crystal  symmetry  case  method  remark  E<sub>B</sub>(Ga 2p) − E<sub>B</sub>(Ga 2p, perfect crystal) [eV]
InGaZnO4  P2/m  Al on Ga's site next to a vacancy of Zn, Ga and Zn ordered in rows, charge -2, atom: Ga with 5 O at 1.87 to 2.02 Å, 3.1 Å from the defect  PBEsol ΔSCF on r²SCAN geometries  such values missed their lab check, which had only other elements  -0.87